Ag₂Ir₄Rh (Cmcm, no. 63) by rev-vdW-DF2 (remark: doubtful: it includes the strain energy of another functional's geometry) → E_mix (ref. Ir₄Rh₃ and Ir₄Ag₃, both I4/mmm) 112.4 meV atom⁻¹